According to binary-encounter-Bethe (BEB) theory on Hartree-Fock orbitals with an ωB97M-V threshold, gaseous SiMe2(iBu) (name: isobutyldimethylsilicon) (remark: this method missed its lab check) has a peak total electron-impact ionization cross section of 20.1 Å².

According to binary-encounter-Bethe (BEB) theory on G0W0 levels//ωB97X-D3(BJ), gaseous ZnH(vinyl) (name: hydrido(vinyl)zinc) (remark: this method missed its lab check) has a peak total electron-impact ionization cross section of 8.64 Å².

According to binary-encounter-Bethe (BEB) theory on G0W0 levels//ωB97X-D3(BJ), gaseous WHF3 (name: trifluorohydridotungsten) (remark: not checked against measurements) has a peak total electron-impact ionization cross section of 8.83 Å² and an electron energy at the peak of the ionization cross section of 98 eV.

At the binary-encounter-Bethe (BEB) theory on Hartree-Fock orbitals with an ωB97M-V threshold level, gaseous GaCl2(NMe3) (name: dichloro(trimethylamine)gallium) (remark: this method missed its lab check) shows a peak total electron-impact ionization cross section of 19.0 Å².

At the binary-encounter-Bethe (BEB) theory on Hartree-Fock orbitals with an ωB97M-V threshold level, gaseous VI (name: vanadium monoiodide) (remark: not checked against measurements; its ionization threshold is unsure) shows a peak total electron-impact ionization cross section of 11.5 Å².

According to binary-encounter-Bethe (BEB) theory on G0W0 levels//ωB97X-D3(BJ), gaseous POBr2 (name: dibromooxophosphorus) (remark: this method missed its lab check) has a peak total electron-impact ionization cross section of 12.5 Å².

At the binary-encounter-Bethe (BEB) theory on G0W0 levels//ωB97X-D3(BJ) level, gaseous GaMe(NEt2) (name: (diethylamido)(methyl)gallium) (remark: this method missed its lab check) shows a peak total electron-impact ionization cross section of 21.3 Å².

According to binary-encounter-Bethe (BEB) theory on Hartree-Fock orbitals with an ωB97M-V threshold, gaseous AlH3(C2H4) (name: (ethylene)trihydridoaluminium) (remark: this method missed its lab check) has a peak total electron-impact ionization cross section of 9.69 Å².

According to binary-encounter-Bethe (BEB) theory on G0W0 levels//ωB97X-D3(BJ), gaseous Ir(Me-amd)(CO) (name: carbonyl(N,N'-dimethylacetamidinato)iridium) (remark: not checked against measurements) has a peak total electron-impact ionization cross section of 27.4 Å² and an electron energy at the peak of the ionization cross section of 74 eV.

According to binary-encounter-Bethe (BEB) theory on Hartree-Fock orbitals with an ωB97M-V threshold, gaseous AlH2F (name: fluorodihydridoaluminium) (remark: this method missed its lab check) has a peak total electron-impact ionization cross section of 4.41 Å².

At the binary-encounter-Bethe (BEB) theory on G0W0 levels//ωB97X-D3(BJ) level, gaseous AlI3 (name: aluminium triiodide) (remark: this method missed its lab check) shows a peak total electron-impact ionization cross section of 19.3 Å².

According to binary-encounter-Bethe (BEB) theory on G0W0 levels//ωB97X-D3(BJ), gaseous ZrCl3Br (name: bromotrichlorozirconium) (remark: not checked against measurements) has a peak total electron-impact ionization cross section of 18.1 Å² and an electron energy at the peak of the ionization cross section of 68 eV.